{"formula": "LaTe3", "case": "Sb substituting for Te (4-fold site) in a sheet, 1 in 24", "xc": "r²SCAN", "remark": "doubtful: a label or description may not fit the structure that was computed", "substitution energy E_sub [eV]": 0.14}